DFT results

LDA predicts that Pt<sub>2</sub>CuAl (space group Fm-3m) (remark: without LO-TO splitting) has a highest-frequency Γ mode without LO–TO splitting of 286 1/cm.
PET-OMat-S (machine-learned potential) gives Nb<sub>3</sub>Mo<sub>3</sub>RuRh (space group Pmm2) (remark: without LO-TO splitting) a highest-frequency Γ mode without LO–TO splitting of 320 1/cm.
PET-OMat-S (machine-learned potential) predicts that Bi<sub>3</sub>Tl<sub>3</sub>Se<sub>2</sub>STe<sub>3</sub> (space group Cm) (remark: without LO-TO splitting) has a highest-frequency Γ mode without LO–TO splitting of 159 1/cm.
rVV10 gives ZnAsSe<sub>2</sub>S (space group P-1) (remark: without LO-TO splitting) a highest-frequency Γ mode without LO–TO splitting of 367 1/cm.
GGA-PBEsol predicts that Na<sub>4</sub>KI<sub>5</sub> (space group Immm) (remark: without LO-TO splitting) has a highest-frequency Γ mode without LO–TO splitting of 158 1/cm.
GGA-PBEsol predicts that HfTaAl2 (space group Cmmm) (remark: without LO-TO splitting) has a highest-frequency Γ mode without LO–TO splitting of 322 1/cm.
GGA-PBEsol predicts that TiNb<sub>3</sub>C<sub>4</sub> (space group Pm-3m) (remark: without LO-TO splitting) has a highest-frequency Γ mode without LO–TO splitting of 616 1/cm.
r²SCAN predicts that AgAuAl<sub>2</sub>O<sub>4</sub> (space group P-6m2) (+1% uniaxial strain along [0001]) (remark: without LO-TO splitting) has a highest-frequency Γ mode without LO–TO splitting of 794 1/cm.